DFT results

1. the aqueous cleavage of the Si-Si bond of SiH(SiH3)(OH)-SiH3 (a cluster model of silicon) by water, 3 further explicit waters, in pure water, an alternative to the lowest path found, direct path with no adduct: PBE0-D3(BJ)/SMD//B3LYP-D4 (remark: this method missed its lab check) Gibbs energy barrier at 25 °C (largest rise from the reactants or any minimum reached first) 104.7 kJ/mol
2. melt-quenched amorphous InGaZnO4 (quench rate 3 K/ps), O atom (bonded to 3 In and 1 Ga; 2.59 Å from the defect) at an O vacancy holding one H (charge -1; as H on metal; the missing O was bonded to 2 In and 1 Zn; nearest metals Zn at 1.4 Å, Ga at 1.5 Å, In at 2.4 Å, Zn at 2.9 Å and Zn at 3.5 Å): LAK on r²SCAN geometries (remark: such values missed their lab check; a learned potential made the glass; metals trap two of the electrons, and in HSE06 such forms are almost never as stable as charge +1) quadrupole coupling C_Q of ¹⁷O -2.09 MHz
3. InP in F-43m, in compression along [111], other stresses relaxed: r²SCAN volume change (at 12% compressive strain) -6.3 %, volume change (at 14% compressive strain) -7.3 %, volume change (at 16% compressive strain) -8.4 %, volume change (at 18% compressive strain) -9.4 %, volume change (at 20% compressive strain) -10.5 %, volume change (at 22% compressive strain) -11.5 %
4. bare Cu2O(111) surface, ordered monolayer of the sulfonic acid C4H10O3S (R-SO3H → RSO3* + H*, R = butyl, H* on a surface anion), areal density 3.23 nm⁻², 1-molecule supercell: rev-vdW-DF2 (remark: a non-stoichiometric surface may be more stable; includes a rearrangement of the surface) number of gauche bonds in the tails 0 per cell, mean number of bonds to the surface 1 per molecule, bond length from the molecule's O to the surface's Cu 1.86 Å
5. Mg-for-Ni substitution at the Σ5 (310)[001] symmetric tilt grain boundary in NiAl of CsCl type, 1 solute atom per 0.78 nm²: RPBE (remark: not checked against measurements) Rice-Wang change in the work of separation per solute atom (negative if embrittling) (solute left where the cleavage finds it) -1.25 eV
6. NiSi in Pnma, cleavage on the (100) plane, MnP-type structure, axes b < a < c, cut between atomic planes 0.87 Å apart, with Ni outermost on one side and Si on the other: PBEsol on rescaled r²SCAN geometries (remark: not checked against measurements; may be of another magnetic state) relaxed work of separation (both faces together, in the 1×1 cell) 4.92 J/m²
7. rutile SnO2, indium substituting for tin: HSE (remark: a lower state may be missing; not checked against measurements) zero phonon line (electron capture at charge 0) 2.34 eV, relaxation energy (electron capture at charge 0) 1.31 eV, mean phonon energy (electron capture at charge 0) 48 meV, lower bound on the Huang Rhys factor (electron capture at charge 0) 27.3, classical barrier to nonradiative capture (electron capture at charge 0) 0.20 eV, emission peak if radiative (electron capture at charge 0) 1.03 eV
8. the aqueous equilibrium [Cu(C2H7NO)(H2O)4]²⁺ ⇌ [Cu(C2H7NO)(OH)(H2O)2]⁺ + H2O + H⁺, ligand, in any protonation state: ethanolamine: r²SCAN-D4/SMD//B3LYP-D4 with no outer waters and a literature proton hydration energy (remark: the same calculation in ωB97M-V/SMD missed its lab check; the method's mean absolute error on like measurements is 4.0 log units) pKa at 25 °C 5.9
9. clean a-HfO2, reaction Hf(HCOO)4* + 4 H* (on O) → Hf vacancy holding 4 H + Hf(HCOO)4(g) at a top Hf atom (originally bonded to 5 O), periodic surface cell, 1.19 nm² in area: RPBE//r²SCAN+rVV10 (remark: not checked against measurements; a state may be metastable; one patch of a glass that a learned potential made) desorption energy of the etch product 1.27 eV
10. Co in P6_3/mmc, copper on the cobalt site at the prism-plane a-type edge dislocation, Burgers vector b = 1/3⟨11-20⟩, dislocation line ∥ [0001], glide plane (1-100), defect spacing along the line 8.2 Å: r²SCAN on RPBE geometries (remark: this method missed its lab check in other metals; this method wrongly puts fcc cobalt below hcp) binding energy to the dislocation (positive if they attract) 0.37 eV
11. gaseous SiH2I, name: iodosilyl radical: ωB97M-V//ωB97X-D3(BJ) adiabatic ionization energy 7.57 eV
12. Co(PF3)3(ads) on CoSi2(110) with Co/Si termination: RPBE//rev-vdW-DF2 (remark: the same calculation in rev-vdW-DF2 missed its lab check) formation energy (against Co(s), HF(g), PH3(g) and H2(g)) -4.83 eV
13. first transition state in the aqueous cleavage of the Si-N bond of Si(NHSiH3)(OSiH3)(OH)-NHSiH3 (a cluster model of silicon oxynitride) by HF, 3 further explicit waters, etchant at 1 mol/L, associative path; at this point: Si-F forms: ωB97M-V/SMD//B3LYP-D4 Si-N Wiberg bond order (bond to the leaving group) 0.83, intrinsic atomic orbital charge on the central Si 1.85 e, intrinsic atomic orbital charge on the leaving N -1.19 e, Si-F Wiberg bond order (forming bond) 0.13
14. AlHI2 adsorbed on Al-terminated RuAl(100): optB88-vdW//rev-vdW-DF2 (remark: the same calculation in rev-vdW-DF2 missed its lab check) adsorption energy (negative if bound) -2.81 eV, formation energy (against Al(s), HI(g) and H2(g)) -4.44 eV
15. Ti(NH)Cl3* dissociation into TiCl3* and NH* on the N/Ti-terminated TiN(100) surface: harmonic transition-state theory on rev-vdW-DF2 (remark: this method missed its lab check on barriers) log10 of the forward rate constant in s⁻¹ (200 °C) -13.6, log10 of the forward rate constant in s⁻¹ (300 °C) -9.0, log10 of the forward rate constant in s⁻¹ (400 °C) -5.7, log10 of the backward rate constant in s⁻¹ (300 °C, per site at unit coverages) 7.3
16. wurtzite-structure AlN containing 8.33 at.% magnesium and 8.33 at.% hafnium relative to total cations, (0001) film, εxx = εyy = +2%, single SQS cell (Al40Mg4Hf4N48): r²SCAN+rVV10 (remark: not checked against measurements) lattice constant a 3.234 Å, lattice constant c 4.916 Å
17. Si–O bond cleavage in Si(OSiH3)(OH)2-OSiH3 (a cluster model of SiO2) by H2O2 in aqueous solution with the reagent's O–O bond left intact, with 3 extra explicit water molecules and 1 M etchant, via an associative route: ωB97M-V/SMD//B3LYP-D4 (remark: this method missed its lab check) electronic energy of the product complex relative to the separated reactants -15.3 kJ/mol
18. H-covered Si0.5Ge0.5(001)-2×1, strained to the lattice of Si (−2.0%), reaction BH3(g) + H* → BH2* + H2(g) (exchange with a surface group; the two bonds swap partners) at a surface Si atom, 2.36 nm² cell: ωB97M-V//r²SCAN+rVV10 (remark: not checked against measurements; one random arrangement of the alloy; other bonds change too) reaction energy (from the separated reactants to the separated products) 0.08 eV, reaction energy (from the separated reactants to the adsorbed products, before desorption) -0.01 eV, desorption energy of the gaseous product 0.09 eV
19. Mo(NH2)(HF)F5* → Mo(NH2)F5* + HF* on the Mo/N-terminated β-Mo2N(001) surface: optB88-vdW//rev-vdW-DF2 (remark: this method puts whole depositions too far uphill) reaction energy (each species adsorbed separately) -0.13 eV
20. NiBe in Pm-3m, r2SCAN structure: LAK + Boltzmann transport with a constant mean free path (remark: the same calculation in r2SCAN missed its lab check; the lattice has imaginary phonons at 295 K in one or more functionals; the mean Hall coefficient's sign depends on the scattering that is assumed) ordinary weak-field Hall coefficient at 295 K (negative if electron-like) -0.975 ×10⁻¹⁰ m³/C
21. reaction Si(CH3)3(N(C(CH3)(NCH3))(CH3))* → Me-amd* + Si(CH3)3* on Cu(111), Me-amd: N,N'-dimethylacetamidinate: harmonic transition-state theory on optB88-vdW//rev-vdW-DF2 (remark: the same calculation in rev-vdW-DF2 missed its lab check on barriers) log10 of the forward rate constant in s⁻¹ (200 °C) -2.5, log10 of the forward rate constant in s⁻¹ (300 °C) 0.0, log10 of the forward rate constant in s⁻¹ (400 °C) 1.7, log10 of the backward rate constant in s⁻¹ (300 °C, per site at unit coverages) -0.4, log10 of the reaction probability per collision from the gas (300 °C) -9.7
22. an N vacancy near the interface of SiO2 on Si3N4, 0.3 Å into the amorphous Si3N4 from interface 2, at a site bonded to 3 Si: HISS (remark: one site in one model; a metastable level in HSE06; the same calculation in HSE06 missed its lab check) transition level above valence band of amorphous Si3N4 (+1/0) 3.88 eV, transition level above valence band of amorphous Si3N4 (0/-1) 2.53 eV
23. octafluorocyclobutane adsorbed on bare bixbyite Y2O3(111), coverage 0.52 per nm², intact: r²SCAN+rVV10 shortest bond from adsorbate F to surface Y 2.74 Å, largest change in C-F bond length on adsorption 0.021 Å
24. gas-phase dissociative electron attachment e⁻ + Hf(vinyl)Cl3 → Hf(vinyl)Cl2 + Cl⁻: r²SCAN-D4//ωB97X-D3(BJ) (remark: not checked against measurements) thermochemical threshold energy at 0 K 1.67 eV
25. vanadium on W's site in free-standing monolayer 2H-WTe2: r²SCAN+rVV10 (remark: depends on the cell's size; such values missed their lab check) transition level above valence band (+1/0) -0.23 eV, transition level below conduction band (+1/0) 1.41 eV, transition level relative to the vacuum level (+1/0) -5.11 eV
26. reaction 2 Ru(C6H6)(chd)(g) + 3 SiH2I2(g) → Ru2Si3(s) + 4 C6H6(g) + 5 H2(g) + 3 I2(g), chd: 1,3-cyclohexadiene: optB88-vdW//rev-vdW-DF2 (remark: this method missed its lab check, putting depositions too far uphill) electronic reaction energy -1.50 eV, reaction free energy with each gas at 1 bar (200 °C) -6.01 eV, reaction free energy with each gas at 1 bar (300 °C) -6.83 eV, reaction free energy with each gas at 1 bar (400 °C) -7.65 eV
27. surface step Al(acac)I2(ads) → Al(acac)I(ads) + I(ads) on RhAl(110) (Al/Rh termination), acac: acetylacetonate: r²SCAN+rVV10//rev-vdW-DF2 (remark: this method puts whole depositions too far uphill; an adsorbate has partly split; a pose with a barely broken bond is lower) reaction energy (each species adsorbed separately) 0.02 eV
28. In-Zn-O in the amorphous phase (In:Zn at. ratio 2:1), Zn atom (neighbours O at 1.85, 1.86 and 1.92 Å; nearest metal Zn at 3.07 Å; 2.48 Å from the defect) at an O vacancy (charge +1; the missing O was bonded to 1 In and 3 Zn; nearest metals Zn at 1.9 Å, Zn at 2.4 Å, In at 2.4 Å, Zn at 2.5 Å and In at 3.3 Å): r²SCAN (remark: a learned potential made the glass; this form is never the stable one in HSE06) net s spin on the atom (in its PAW sphere) 0.006 electrons, net p spin on the atom (in its PAW sphere) 0.015 electrons, net d spin on the atom (in its PAW sphere) 0.011 electrons
29. interstitial B at the coincidence interface of Si-terminated CoSi2(111) with Ru(0001), one solute atom per 0.86 nm², matched at 7:13 surface cells, rotated by 5.2°, Ru strained by 2% and 2%: GGA-PBEsol (remark: not checked against measurements; an idealized interface, with no sites tried inside the Ru) segregation energy from an interstitial site in bulk CoSi2 (negative if bound) (most stable site) -2.57 eV
30. P_Si substitutional defect at the coincidence-site-lattice interface of Si-terminated CoSi2(111) and Ti(0001), areal solute density 1/0.86 nm⁻², commensurate 7:12 surface cells, θ = 10.9°, ε(Ti) = -2.2%, -2.2%: r²SCAN (remark: not checked against measurements; an idealized interface, with no sites tried inside the Ti; the partner has distorted; the fracture surfaces are metastable; the host has moments that may be an artifact; the interface was relaxed in a higher electronic state; the conductor would break within itself first) free-surface segregation energy from a substitutional site in bulk CoSi2 (negative if bound) (solute on the Ti fracture surface) -0.55 eV
31. β-Si3N4, germanium substituting for silicon, relaxed off-site Ge, interstitial–vacancy-like configuration, defect charge -2: HSE06 (partly with r²SCAN force constants) + T-matrix (remark: not checked against measurements; the defect's scattering is probably a little low; a weak resonance can come from the cell's size; this method makes the pure crystal's conductivity far too high) resonant phonon-scattering frequency 4.2 THz
32. the gas-phase reaction SiCl(CH3)3 + Si(OSiH3)3 → Si(CH3)3 + SiCl(OSiH3)3, second reactant: a molecular model of an E′ centre, which is a threefold Si with an unpaired electron; surface modeled: silica: ωB97M-V//ωB97X-D3(BJ) (remark: not checked against measurements) reaction enthalpy at 298 K -5.6 kJ/mol, Gibbs energy of reaction at 100 °C and 1 bar -5.1 kJ/mol, Gibbs energy of reaction at 200 °C and 1 bar -4.9 kJ/mol, Gibbs energy of reaction at 300 °C and 1 bar -4.8 kJ/mol, Gibbs energy of reaction at 400 °C and 1 bar -4.6 kJ/mol